Calculated properties

Within r²SCAN with HSE06 band edges, Zr_{Zn} in wurtzite ZnO (growth conditions giving the lowest defect formation energy) (remark: further charges may be stable) is found to have a formation energy with Fermi level in mid gap of -0.71 eV. Er_{Zn} in orthorhombic ZnSn2O5 (Cmcm, no. 63) (growth conditions giving the lowest defect formation energy) was studied in r²SCAN with HSE06 band edges, where its formation energy with Fermi level in mid gap equals -0.84 eV. Si_{B} in hexagonal BaAl(BO3)F2 (P-62c, no. 190) (growth conditions giving the lowest defect formation energy) was studied in r²SCAN with HSE06 band edges, where its formation energy with Fermi level in mid gap equals 0.72 eV. Cu vacancy in CuHg2BS4 (I-4) (in the growth that favours it most) was studied in r²SCAN with HSE06 band edges, where its formation energy with Fermi level in mid gap equals 0.29 eV.